Al6CoNi2 in P-31m by LDA (remark: doubtful: it includes the strain energy of another functional's geometry) -> excess enthalpy over a mechanical mixture of P-3m1 Al₂Ni and P-3m1 Al₂Co 6.970 meV per atom